Calculated properties

crystal & space group & case & method & remark & formation energy with Fermi level in mid gap [eV] \\
\hline
ZnDy$_{2}$S$_{4}$ & #62 & Zn$_{\mathrm{Dy}}$ defect, under growth conditions most conducive to the defect, on the 4a site at (0, 0, 0) & r2SCAN with HSE06 band edges & - & 0.91 \\
clausthalite (lead selenide) & - & Br$_{\mathrm{Se}}$ defect, in the growth limit that most favours this defect & r2SCAN+rVV10 with HSE06 band edges & further charges may be stable & -0.08 \\
C$_{8}$H$_{8}$O$_{2}$ & #14 & V$_{\mathrm{O}}$ defect, position 4e, fractional coordinates 0.11, 0.05, 0.87, with the crystal's decomposition phases as atomic reservoirs & r2SCAN+rVV10 with HSE06 band edges & Its formation energy is below zero at every Fermi level, so either the crystal takes up this defect in bulk, or a competing phase that would limit it isn't listed & -0.12 \\
HfCu$_{2}$Se$_{3}$ & #12 & Hf$_{\mathrm{i}}$ defect, in the growth limit that most favours this defect & r2SCAN with HSE06 band edges & further charges may be stable & 3.60 \\